Calculated properties

Au5Al in Pmmn | MACE-MPA-0 (machine-learned potential) | shear modulus (Hill average): 17.71 GPa | Young's modulus (Hill average): 50.76 GPa | Poisson's ratio (Hill average): 0.433 | longitudinal speed of sound in a polycrystal: 3.078 km/s | transverse speed of sound in a polycrystal: 1.056 km/s | elastic Debye temperature: 137.3 K
CuNi4Pt3 in I4/mmm, #139, 5 GPa | DFT (PBEsol) | density of states within about 0.2 eV of the Fermi level: 1.565 states/eV per atom | spin polarisation near the Fermi level: -44.16 % | largest spin moment on one atom: 0.556 μB | orbital moment of the most magnetic element: 0.022 μB
Li2Ca2STeF2 in P4mm, #99 | rev-vdW-DF2 | shear modulus (Hill average): 28.79 GPa | Young's modulus (Hill average): 72.70 GPa | elastic constant C11: 110.2 GPa | elastic constant C12: 17.09 GPa | elastic constant C13: 31.39 GPa
PdRuHf2P2 in P-4m2, #115 | TPSS | energy of formation: -0.7 eV per atom
Cd2SnPb3Te6 in P-3m1, #164, ordered P-3m1 structure with 0% unlike-atom pairs | hybrid DFT (HSE06) | energy relative to the P3m1 order: -0.155 meV/atom
Ca2NiN2 in C2/m, +0.5% uniaxial strain along [010] | PBEsol+DMFT | largest lasting moment of a d shell in the paramagnet: 0.051 μB | largest instantaneous moment of a d shell: 1.043 μB
Zr3SSe5 in Cm, #8 | r2SCAN+D3(BJ) | density: 5.152 g/cm³ | mean distance to the nearest neighbour: 2.641 Å | lattice constant a: 13.89 Å | lattice constant b: 3.766 Å | lattice constant c: 8.949 Å | β of the conventional cell: 105.2 °
CBr2Se4 in Pna21, #33, uniaxial strain ε = +1.5% along [010] | rVV10 (remark: doubtful: it relaxed to a cell whose proportions differ from the given one's by over 8%) | mean electron mass: 0.46 electron masses